crystal  case  theory  remark  result
Cl- and NH-capped β-Si3N4(0001) (6.0 and 6.0 sites/nm², respectively)  reaction Mo(CO)6 → Mo(CO)5* + CO, cell footprint 1.50 nm², gas pressure set to 10 Pa  transition-state theory on HSE06-D3(BJ)//r2SCAN+rVV10  r2SCAN+rVV10 missed its lab check on sticking probabilities  Arrhenius activation energy of the reaction from the adsorbed state (250 °C) 1.51 eV; log10 of the rate constant of the reaction from the adsorbed state in s⁻¹ (250 °C) -1.1; log10 of the reverse rate constant in s⁻¹ (250 °C) 7.8; log10 of the reaction probability per collision (250 °C) -14.3
clean Ru(0001)  reaction [C2H5O]* + MoCl5 → Cl* + [C2H5O]MoCl4 at a full inhibitor layer of ethanol (bound by EtOH → C2H5O* + ½ H2; 5.7 per nm²), cell footprint 1.57 nm², gas pressure set to 10 Pa  transition-state theory on optB88-vdW//r2SCAN+rVV10  not checked against measurements; a lower path may exist; from a constrained structure, not a true saddle; the adsorbed precursor is ionized, so this holds only at about one per cell; the products lie above the transition state; the top may be a constrained point on the way into the layer; with estimated vibrations  Arrhenius activation energy of the reaction from the adsorbed state (400 °C) 0.98 eV; log10 of the rate constant of the reaction from the adsorbed state in s⁻¹ (400 °C) 4.9
clean (100)-oriented TiN surface  reaction [Cl]* + Ru(EtCp)2 → EtCp* + [Cl]Ru(EtCp) (Ru(EtCp)2 = bis(ethylcyclopentadienyl)ruthenium) at a full inhibitor layer of chlorotrimethylsilane (bound by SiMe3Cl → SiC3H9* + Cl*; 2.2 per nm²), cell footprint 1.78 nm², gas pressure set to 10 Pa  transition-state theory on optB88-vdW//r2SCAN+rVV10  not checked against measurements; from a constrained structure, not a true saddle; the reference layer relaxed to a lower form; with estimated vibrations  Arrhenius activation energy of the reaction from the adsorbed state (250 °C) 3.33 eV; log10 of the rate constant of the reaction from the adsorbed state in s⁻¹ (250 °C) -18.6; log10 of the reaction probability per collision (250 °C) -36.9
clean Mo(110)  reaction FC6H4NH2 → C6H5FN* + H* (by N-H scission), cell footprint 1.12 nm², gas pressure set to 10 Pa  transition-state theory on optB88-vdW//r2SCAN+rVV10  r2SCAN+rVV10 missed its lab check on sticking probabilities  Arrhenius activation energy of the reaction from the adsorbed state (250 °C) 0.75 eV; log10 of the rate constant of the reaction from the adsorbed state in s⁻¹ (250 °C) 6.2; log10 of the reverse rate constant in s⁻¹ (250 °C) 0.6; log10 of the reaction probability per collision (250 °C) 0.0
Cu native-oxide surrogate, Cu2O(100) with 5.6 bridging OH per square nanometer  reaction Ru(tmm)(CO)3 → Ru(tmm)(CO)2* + CO (Ru(tmm)(CO)3 = tricarbonyl(trimethylenemethane)ruthenium) at a full inhibitor layer of ethanol (bound by EtOH + OH* → C2H5O* + H2O; 5.6 per nm²), less one molecule per cell,, cell footprint 1.43 nm², gas pressure set to 10 Pa  transition-state theory on HSE06-D3(BJ)//r2SCAN+rVV10  not checked against measurements; with estimated vibrations  Arrhenius activation energy of the reaction from the adsorbed state (250 °C) 3.31 eV; log10 of the rate constant of the reaction from the adsorbed state in s⁻¹ (250 °C) -19.5; log10 of the reverse rate constant in s⁻¹ (250 °C) -1.9; Arrhenius activation energy of desorption of the gaseous product (250 °C) 0.97 eV; log10 of the rate constant of desorption of the gaseous product in s⁻¹ (250 °C) 6.4; log10 of the reaction probability per collision (250 °C) -31.6
amorphous Al2O3 with 7.2 OH per nm²  reaction O-H* + MoO2Cl2 → O-MoO2Cl* + HCl at a full inhibitor layer of pivalic acid (bound by tBuCOOH + OH* → C5H9O2* + H2O; 3.6 per nm²), less one molecule per cell,, 1.11 nm² cell, gas at 10 Pa  transition-state theory on r2SCAN+rVV10  not checked against measurements; from a constrained structure, not a true saddle; one patch of a glass that a learned potential made; the slab has a lower form; the true top may be higher; with estimated vibrations  Arrhenius activation energy of the reaction from the adsorbed state (400 °C) 1.04 eV; log10 of the prefactor of the reaction from the adsorbed state in s⁻¹ (400 °C) 13.2; log10 of the rate constant of the reaction from the adsorbed state in s⁻¹ (400 °C) 5.5; log10 of the reaction probability per collision (400 °C) -4.1
amorphous SiO2 with 4.1 OH/nm²  reaction O-H* + Si(NCO)4 → O-Si(NCO)3* + HNCO, cell footprint 1.45 nm², gas pressure set to 10 Pa  transition-state theory on ωB97M-V//r2SCAN+rVV10  r2SCAN+rVV10 missed its lab check on sticking probabilities; one patch of a glass that a learned potential made; the adsorbed and transition states count from slightly different forms of the surface; the slab has a lower form  Arrhenius activation energy of the reaction from the adsorbed state (250 °C) 1.41 eV; log10 of the rate constant of the reaction from the adsorbed state in s⁻¹ (250 °C) -1.5
bare Cu(111)  reaction [C4H9S]* + HfCpCl3 → Cl* + [C4H9S]Hf(C5H5)Cl2 (HfCpCl3 = trichloro(cyclopentadienyl)hafnium) at a full inhibitor layer of butanethiol (bound by BuSH → C4H9S* + ½ H2; 6.1 per nm²), less one molecule per cell,, 1.48 nm² cell, gas at 10 Pa  transition-state theory on rev-vdW-DF2//r2SCAN+rVV10  not checked against measurements; from a constrained structure, not a true saddle; the top may be a constrained point on the way into the layer; with estimated vibrations  Arrhenius activation energy of the reaction from the adsorbed state (250 °C) 2.09 eV; log10 of the rate constant of the reaction from the adsorbed state in s⁻¹ (250 °C) -7.4; log10 of the reaction probability per collision (250 °C) -21.5
a-MoO3 with 4.1 OH/nm² (Mo native oxide model)  reaction O-H* + Ru(tmm)(CO)3 → O-Ru(CO)3(tmm·H)* (Ru(tmm)(CO)3 = tricarbonyl(trimethylenemethane)ruthenium) at a full inhibitor layer of (dimethylamino)trimethylsilane (bound by SiMe3(NMe2) + H* → SiC3H9* + C2H7N; 2.7 per nm²), less one molecule per cell,, cell footprint 1.46 nm², gas pressure set to 10 Pa  transition-state theory on rev-vdW-DF2//r2SCAN+rVV10  not checked against measurements; a structure isn't fully relaxed; from a constrained structure, not a true saddle; one patch of a glass that a learned potential made; with estimated vibrations  Arrhenius activation energy of the reaction from the adsorbed state (250 °C) 0.70 eV; log10 of the rate constant of the reaction from the adsorbed state in s⁻¹ (250 °C) 6.5; log10 of the forward rate per site in s⁻¹, ignoring the reverse reaction (250 °C) -0.8
clean W(110)  reaction [C4H10O3P]H* + Hf(MeCp)2Me(OMe) → [C4H10O3P]Hf(MeCp)2(OMe)* + CH4 (Hf(MeCp)2Me(OMe) = methoxo(methyl)bis(methylcyclopentadienyl)hafnium) at a full inhibitor layer of butylphosphonic acid (bound by BuPO3H2 → PC4H10O3* + ½ H2; 5.4 per nm²), less one molecule per cell,, cell footprint 1.48 nm², gas pressure set to 10 Pa  transition-state theory on optB88-vdW//r2SCAN+rVV10  not checked against measurements; the reference layer relaxed to a lower form; with estimated vibrations  Arrhenius activation energy of the reaction from the adsorbed state (250 °C) 1.32 eV; log10 of the rate constant of the reaction from the adsorbed state in s⁻¹ (250 °C) -3.0; log10 of the reaction probability per collision (250 °C) -14.5
Si(110), with one H on each top Si atom  reaction Si-H* + Si2H6 → Si-SiH3* + SiH4, 1.25 nm² cell, gas at 10 Pa  transition-state theory on ωB97M-V//r2SCAN+rVV10  r2SCAN+rVV10 missed its lab check on sticking probabilities  Arrhenius activation energy of the reaction from the adsorbed state (250 °C) 2.64 eV; log10 of the rate constant of the reaction from the adsorbed state in s⁻¹ (250 °C) -14.1; log10 of the reverse rate constant in s⁻¹ (250 °C) -16.4; log10 of the reaction probability per collision (250 °C) -27.1
pristine amorphous HfO2  reaction Hf(NEtMe)4 → Hf(NEtMe)3* + NEtMe* (Hf(NEtMe)4 = tetrakis(ethylmethylamido)hafnium), cell footprint 1.19 nm², gas pressure set to 10 Pa  transition-state theory on rev-vdW-DF2//r2SCAN+rVV10  this method missed its lab check on sticking probabilities; crowded by its periodic images; one patch of a glass that a learned potential made; the adsorbed molecule has a nearly broken bond  Arrhenius activation energy of the reaction from the adsorbed state (250 °C) 0.35 eV; log10 of the rate constant of the reaction from the adsorbed state in s⁻¹ (250 °C) 8.7
amorphous TiO2 with 4.1 OH/nm²  reaction OH* + Hacac → acac* + H2O (Hacac = acetylacetone (enol)), cell footprint 1.46 nm², gas pressure set to 10 Pa  transition-state theory on HSE06-D3(BJ)//r2SCAN+rVV10  r2SCAN+rVV10 missed its lab check on sticking probabilities; one patch of a glass that a learned potential made; with estimated vibrations  Arrhenius activation energy of the reaction from the adsorbed state (250 °C) 0.05 eV; log10 of the rate constant of the reaction from the adsorbed state in s⁻¹ (250 °C) 12.4; log10 of the reverse rate constant in s⁻¹ (250 °C) 12.1; log10 of the reaction probability per collision (250 °C) -1.7
bare WC(0001), ending in W  reaction MoCl5 → MoCl4* + Cl* at a full inhibitor layer of aniline (bound by aniline → C6H6N* + ½ H2; 3.4 per nm²), cell footprint 0.88 nm², gas pressure set to 10 Pa  transition-state theory on r2SCAN+rVV10  not checked against measurements; each molecule is taken to wait as the bound ion; from a constrained structure, not a true saddle; the adsorbed precursor is ionized, so this holds only at about one per cell; the top may be a constrained point on the way into the layer; with estimated vibrations  Arrhenius activation energy of the reaction from the adsorbed state (400 °C) 0.92 eV; log10 of the prefactor of the reaction from the adsorbed state in s⁻¹ (400 °C) 11.0; log10 of the rate constant of the reaction from the adsorbed state in s⁻¹ (400 °C) 4.1
Si0.5Ge0.5(100)-(2×1), with one H on each dimer atom  reaction Ge-H* + Ge2H6 → Ge-GeH2(GeH3)* + H2, 1.22 nm² cell, gas at 10 Pa  transition-state theory on r2SCAN+rVV10  this method missed its lab check on sticking probabilities; a lower path may exist; one random arrangement of the alloy  Arrhenius activation energy of the reaction from the adsorbed state (250 °C) 1.95 eV; log10 of the prefactor of the reaction from the adsorbed state in s⁻¹ (250 °C) 12.4; log10 of the rate constant of the reaction from the adsorbed state in s⁻¹ (250 °C) -6.4; log10 of the reverse rate constant in s⁻¹ (250 °C) -11.6; log10 of the reaction probability per collision (250 °C) -19.7
a-WO3 with 4.1 OH/nm² (W native oxide model)  reaction RuO4 → RuO4 (which only trades O with the surface, and is left with no bond to it), cell footprint 1.46 nm², gas pressure set to 10 Pa  transition-state theory on optB88-vdW//r2SCAN+rVV10  r2SCAN+rVV10 missed its lab check on sticking probabilities; one patch of a glass that a learned potential made; the saddle covers only part of the step; the saddle may be that of another motion  Arrhenius activation energy of the reaction from the adsorbed state (250 °C) 1.15 eV; log10 of the rate constant of the reaction from the adsorbed state in s⁻¹ (250 °C) 0.5; log10 of the forward rate per site in s⁻¹, ignoring the reverse reaction (250 °C) -5.4
bare C54 TiSi2(001) surface  reaction Hf(OtBu)4 → C16H35HfO4* + H* (by C-H scission; Hf(OtBu)4 = tetrakis(tert-butoxo)hafnium), cell footprint 1.57 nm², gas pressure set to 10 Pa  transition-state theory on r2SCAN+rVV10  this method missed its lab check on sticking probabilities; the slab has a lower form; with estimated vibrations  Arrhenius activation energy of the reaction from the adsorbed state (250 °C) 0.72 eV; log10 of the prefactor of the reaction from the adsorbed state in s⁻¹ (250 °C) 12.2; log10 of the rate constant of the reaction from the adsorbed state in s⁻¹ (250 °C) 5.3; log10 of the reverse rate constant in s⁻¹ (250 °C) 9.8; log10 of the reaction probability per collision (250 °C) 0.0
a-Si2N2O surface with 1.7 NH2 nm⁻², 3.4 OH nm⁻² and 3.4 NH nm⁻²  reaction Ru(tmm)(CO)3 → Ru(tmm)(CO)2* + CO (Ru(tmm)(CO)3 = tricarbonyl(trimethylenemethane)ruthenium) at a full inhibitor layer of (dimethylamino)trimethylsilane (bound by SiMe3(NMe2) + H* → SiC3H9* + C2H7N; 2.5 per nm²), cell footprint 1.18 nm², gas pressure set to 10 Pa  transition-state theory on rev-vdW-DF2//r2SCAN+rVV10  not checked against measurements; a spectator ligand has slipped on or left its metal; from a constrained structure, not a true saddle; its edge-sharing tetrahedra may be unusually reactive; one patch of a glass that a learned potential made; the slab has a lower form; with estimated vibrations  Arrhenius activation energy of the reaction from the adsorbed state (250 °C) 2.80 eV; log10 of the rate constant of the reaction from the adsorbed state in s⁻¹ (250 °C) -13.3; log10 of the reverse rate constant in s⁻¹ (250 °C) 10.9; log10 of the reaction probability per collision (250 °C) -28.5